First-principles data

RPBE ΔSCF on r2SCAN+rVV10 geometries run on pristine NiSi(010) in the Pnma setting with b as the smallest lattice parameter, surface Ni atom (bonded to 6 Si, and to Ti of the adsorbate; 1.5 Å below the adsorbate-free surface's top heavy atom; one of 2 alike) beside intact adsorbed TiI4, adsorbate coverage of 0.89 per nm² (remark: its lab check passed, but had no case like this; the thin slab distorts; the surface is metastable, as it has a lower form; partly dissociated, with a bond stretched by over 18%; at best metastable, as a reacted form is lower) finished: Ni 2p3/2 BE shift from the substrate signal = -0.41 eV